Computed values

At the Stillinger-Weber (force field) level, orthorhombic ordered ZnSe0.125Te0.875 (space group No. 25) shows an incompressibility of 57 GPa.